Simulation summary

At the r²SCAN level, ZrFe4Rh [F-43m] shows a magnetic moment per atom of 1.76 μB per atom. At the r²SCAN+rVV10 level, Sr2GeTe2S2 [P21/m] shows an energy separation between the two highest valence bands of 0.59 eV. According to r²SCAN+rVV10, C24H16Cl4Cu2FeN8 [P-1] has an energy above hull (E_hull) of 336 meV/atom, a cohesive energy of 5.06 eV atom⁻¹ and a ρ_calc of 1.98 g/cm3. At the r²SCAN level, BaRh2SnSb [P4/nmm] shows a ρ_calc of 8.35 g/cm3.